Computed values

Task: estimate the r²SCAN result for substitutional N at the O site in low-density amorphous InGaZnO₄ (ρ = 5.53 g/cm³) (O site, d(Ga–O) = 1.81, 1.90 Å and d(In–O) = 2.14 Å in the defect-free cell) (remark: a learned potential made the glass; not checked against measurements, and a related check on crystals missed; a single hole may be bound too weakly; one site in one model).
Answer: transition level ε(+/0) measured down from the CBM 1.35 eV, transition level ε(0/-) measured down from the CBM 0.26 eV, transition level ε(+/0) measured from the VBM 0.01 eV and transition level ε(0/-) measured from the VBM 1.10 eV